First-principles data

With PBEsol, we obtain for HfSiC2 [P63mc] (-3% uniaxial strain along [11-20]) a mean lateral strain ε_lat of 0.801 %. Calculations on PtSeTe [#156] (ε_[11-20] = -2.4%, uniaxial) with PBEsol yield a mean lateral strain ε_lat of 0.989 %. With PBE, we obtain for RuCuBaAs2 [#119] (ε_[001] = +2%, uniaxial) a mean lateral strain ε_lat of -0.677 %. Calculations on aluminium nitride [#194] (ε_[11-20] = -0.75%, uniaxial) with PBEsol yield a mean lateral strain ε_lat of 0.091 %. With PBEsol, we obtain for CdZnSe2 [P3m1] (+1% uniaxial strain along [0001]) a mean lateral strain ε_lat of -0.349 %. Calculations on tetragonal Ruddlesden-Popper Hf2Sr3O7 (ε_[110] = -2.4%, uniaxial) with PBE yield a mean lateral strain ε_lat of 0.697 %. Calculations on Zr5Al2C3 [R-3m] (-1.6% uniaxial strain along [0001]) with PBEsol yield a mean lateral strain ε_lat of 0.325 %. Calculations on Al2YLaO6 [#155] (ε_[0001] = -1.6%, uniaxial) with PBE yield a mean lateral strain ε_lat of 0.288 %. With PBEsol, we obtain for Cr2GaCuSe6 [#146] (ε_[0001] = -0.5%, uniaxial) a mean lateral strain ε_lat of 0.085 %. Calculations on RbCs2I3 [#139] (ε_[001] = +1.5%, uniaxial) with PBEsol yield a mean lateral strain ε_lat of -0.140 %. With PBE, we obtain for ZrMoN2 [P-6m2] (-0.5% uniaxial strain along [1-100]) a mean lateral strain ε_lat of 0.160 %. With PBEsol, we obtain for ordered Mg0.25Zn0.75S [#156] (ε_[0001] = -2.4%, uniaxial) a mean lateral strain ε_lat of 0.686 %. Calculations on PtMgSr3O6 [#167] (ε_[1-100] = +1.6%, uniaxial) with LDA yield a mean lateral strain ε_lat of -0.394 %. With PBE, we obtain for Pt2Co3Mn3 [#99] (ε_[110] = -1.2%, uniaxial) (remark: not the ground state) a mean lateral strain ε_lat of 0.340 %. With PBEsol, we obtain for paraelectric LN (ε_[1-100] = +1%, uniaxial) a mean lateral strain ε_lat of -0.244 %. With PBEsol, we obtain for In2NP [#156] (ε_[1-100] = +0.8%, uniaxial) a mean lateral strain ε_lat of -0.261 %. With PBEsol, we obtain for LaNi2Ge2 [I4/mmm] (-0.5% uniaxial strain along [001]) a mean lateral strain ε_lat of 0.162 %. With PBE, we obtain for CdZn2S3 [P3m1] (-3% uniaxial strain along [11-20]) a mean lateral strain ε_lat of 0.881 %. Calculations on CaSrSTe [#160] (ε_[0001] = +2%, uniaxial) with PBE yield a mean lateral strain ε_lat of -0.546 %. Calculations on MoWS3Se [#156] (ε_[0001] = -4.5%, uniaxial) with PBE+D3(BJ) yield a mean lateral strain ε_lat of 0.282 %. Calculations on ordered Hf0.5Zr0.5O2 [#115] (ε_[001] = -1.5%, uniaxial) with PBE yield a mean lateral strain ε_lat of 0.153 %. With PBE, we obtain for Ni8CoFe2Mn [#123] (ε_[001] = -4.5%, uniaxial) a mean lateral strain ε_lat of 1.856 %. With PBEsol, we obtain for Al3NPSb [#156] (ε_[11-20] = +3%, uniaxial) a mean lateral strain ε_lat of -0.788 %. With PBEsol, we obtain for MgCaGe2Si2 [#160] (ε_[1-100] = -3%, uniaxial) a mean lateral strain ε_lat of 0.888 %.